{"formula": "BaIr2O6", "sg": "P-31m", "xc": "a learned potential, on slabs that it relaxed and DFT didn't", "weighted surface energy ⟨γ⟩ from the Wulff construction (slabs optimised with an ML potential, not with DFT) [J/m^2]": 0.93, "surface area share of the dominant form in the equilibrium morphology (slabs relaxed by ML potential, not DFT) [%]": 72, "Wulff shape flatness (MLIP-relaxed slabs, no DFT relaxation)": 1.32, "elongation of the Wulff polyhedron based on surface slabs relaxed by a machine-learned force field instead of DFT": 1, "sphericity Ψ of the Wulff construction from slabs optimized with a machine-learned interatomic potential and not with DFT": 0.91}
{"formula": "SrNb2Se4", "sg": "P212121", "xc": "r2SCAN meta-GGA", "ρ [g/cc]": 5.80, "energy relative to the most stable decomposition products [meV/atom]": 25, "atomization energy per atom [eV per atom]": 4.93}
{"formula": "LaCoSb2", "sg": "P4/nmm", "xc": "r2SCAN meta-GGA", "bulk modulus [GPa]": 70}
{"formula": "anticotunnite Na2S", "case": "(001)-oriented surface", "xc": "r2SCAN meta-GGA", "surface energy σ [J/m^2]": 0.43}
{"formula": "GdSc30NbTe16S32", "sg": "P1", "xc": "r²SCAN+rVV10", "remark": "the magnetic order is undecided", "largest local moment [μB]": 6.93, "net magnetization [T]": 0.03, "min(E_non-FM) − EFM [meV per magnetic atom]": -6}
{"formula": "Mg2SnSe3", "sg": "C2/c", "xc": "r2SCAN meta-GGA", "volume per atom [A^3/atom]": 23.1}
{"formula": "ScTaN2", "sg": "P63/mmc", "xc": "HSE06 hybrid DFT", "calculated lowest direct bandgap [eV]": 0.33, "calculated band-gap energy (incl. SOC) [eV]": 0.16}
{"formula": "Ca16BiSi7O31F", "sg": "P1", "xc": "PBE0", "calculated VBM–CBM gap [eV]": 5.49}
{"formula": "Sr2(CO3)(OH)2", "sg": "Cmcm", "xc": "HSE06+D3", "calculated lowest direct bandgap [eV]": 5.82, "calculated band-gap energy (incl. SOC) [eV]": 5.13, "ρ [g/cc]": 3.43, "energy relative to the most stable decomposition products [meV/atom]": 64}
{"formula": "AcO", "sg": "Fm-3m", "xc": "r2SCAN meta-GGA", "volume per atom [A^3/atom]": 19.3}
{"formula": "Sc2Hf6N7", "sg": "Fm-3m", "xc": "DFT-LDA", "volume per atom [A^3/atom]": 11.8}
{"formula": "B3ON2F", "sg": "P1", "xc": "r²SCAN+rVV10", "ΔHf [eV per atom]": -1.98}
{"formula": "Co3Ga2", "sg": "P4/mmm", "xc": "r2SCAN meta-GGA", "ΔHf [eV per atom]": -0.13}
{"formula": "BiO2", "sg": "C2/c", "xc": "r²SCAN+D4", "bulk modulus [GPa]": 88}
{"formula": "Lu3Al5O12", "sg": "Ia-3d", "xc": "r²SCAN, with faces that a learned potential relaxed and DFT didn't", "5 nm particle formation energy from slabs optimized with a machine learning potential rather than DFT [eV per atom]": -3.384}
{"formula": "Ta8NiPd", "sg": "P4/mmm", "xc": "r2SCAN meta-GGA", "bulk modulus [GPa]": 206}
{"formula": "Ga2Al2Si11C11O6", "sg": "P3m1", "xc": "G0W0 from r²SCAN", "calculated G₀W₀ gap [eV]": 2.94}
{"formula": "Ca2CuCl5", "sg": "P-1", "xc": "r²SCAN+rVV10", "ρ [g/cc]": 2.67, "energy relative to the most stable decomposition products [meV/atom]": 42, "atomization energy per atom [eV per atom]": 4.11}
{"formula": "W3MnIr4", "sg": "P2/m", "xc": "r2SCAN meta-GGA", "volume per atom [A^3/atom]": 14.6}
{"formula": "Ti2PSe2", "sg": "R-3m", "case": "(0001)-oriented surface", "xc": "DFT (PBEsol)", "surface energy σ [J/m^2]": 0.08}
{"formula": "Mg3In28CrN32", "sg": "P3m1", "xc": "r²SCAN, of the electrons alone, at long wavelengths", "n": 2.901, "Δn": 0.030}
{"formula": "Sb2TeSe2", "sg": "R-3m", "xc": "HSE06 hybrid DFT", "calculated VBM–CBM gap [eV]": 0.73}
{"formula": "Rh4Pd2Pt", "sg": "R-3m", "xc": "DFT (PBEsol)", "net magnetic moment μ [μB per atom]": 0.00}
{"formula": "Ni2IrPt2", "sg": "I4mm", "xc": "r2SCAN meta-GGA", "volume per atom [A^3/atom]": 13.3}